First-principles data

When the (11-20) surface of NaO in P63/mmc (7.4 Å film) is calculated with HISS, the CBM depth below vacuum is 0.78 eV.

When a (100)-oriented Si2CSn surface in Fmm2 (9.2-Å-thick slab) is calculated with HSE06, the CBM depth below vacuum is 3.99 eV.

When a sheet of Bi2STeI2 in Pm (1 layer) is calculated with HSE06+D3 (remark: doubtful), the CBM depth below vacuum is 4.54 eV.

We ran HSE12s on a (11-20)-oriented Cd3Mg2S4Se surface in R3m (4.1-Å-thick slab) and found that its CBM depth below vacuum is 3.39 eV.

When a (010)-oriented VCuRb2S4 surface in Fddd (6.6-Å-thick slab) is calculated with PBEsol, the CBM depth below vacuum is 3.03 eV.

We ran PBEsol on a (010) slab of AlScO3 (film thickness ~8 Å, plane indexed on the ordered lattice, In replacing the outermost Sc atoms) and found that its CBM depth below vacuum is 4.11 eV.

When the (110) surface of Cd2OS in Cmc21 (3.5 Å film) is calculated with PBEsol, the CBM depth below vacuum is 4.04 eV.

We ran r2SCAN on a (11-20)-oriented Zn2HgS3 surface in R3m (3.9-Å-thick slab) and found that its CBM depth below vacuum is 3.66 eV.